DFT results

Mg/Ti co-substituted wurtzite AlN with cation-site fractions of 16.7% Mg and 16.7% Ti, (0001)-oriented film at 0% biaxial strain, single Al32Mg8Ti8N48 special quasirandom structure by r2SCAN+rVV10 → average Born dynamical charge of Al transverse to the c axis 2.64 e, average Born effective charge of Al along the c axis 2.78 e, average Born dynamical charge of Mg transverse to the c axis 1.87 e, average Born effective charge of Mg along the c axis 2.07 e, average Born dynamical charge of Ti transverse to the c axis 3.43 e, average Born effective charge of Ti along the c axis 3.72 e
Zn/Si co-substituted wurtzite Al0.67Sc0.33N with cation-site fractions of 8.33% Zn and 8.33% Si, fully relaxed Al24Sc16Si4Zn4N48 supercell, one special quasi-random structure by r2SCAN+rVV10 → average Born dynamical charge of Al transverse to the c axis 2.67 e, average Born effective charge of Al along the c axis 2.77 e, average Born dynamical charge of Sc transverse to the c axis 3.02 e, average Born effective charge of Sc along the c axis 3.29 e, average Born dynamical charge of Si transverse to the c axis 3.21 e, average Born effective charge of Si along the c axis 3.43 e
wurtzite AlN with Sc on 25% of the cation sites, (0001) film at -1% biaxial strain, one quasi-random Al36Sc12N48 cell by r2SCAN+rVV10 → average Born dynamical charge of Al transverse to the c axis 2.60 e, average Born effective charge of Al along the c axis 2.72 e, average Born dynamical charge of Sc transverse to the c axis 2.99 e, average Born effective charge of Sc along the c axis 3.21 e, average Born dynamical charge of N transverse to the c axis -2.70 e, average Born effective charge of N along the c axis -2.84 e
wurtzite AlN with Mg on 8.33% of the cation sites and Hf on 8.33% of the cation sites, (0001) film at -1% biaxial strain, one quasi-random Al40Mg4Hf4N48 cell by r2SCAN+rVV10 → average Born dynamical charge of Al transverse to the c axis 2.56 e, average Born effective charge of Al along the c axis 2.71 e, average Born dynamical charge of Mg transverse to the c axis 1.83 e, average Born effective charge of Mg along the c axis 2.04 e, average Born dynamical charge of Hf transverse to the c axis 3.53 e, average Born effective charge of Hf along the c axis 3.97 e